Formula	Space group	Theory	Result
AgF6Ru	R-3	HLE17	net magnetic moment 0.4 μB per atom
CdHg4Se2Te3	R3m	r2SCAN	volume 33 Å³ per atom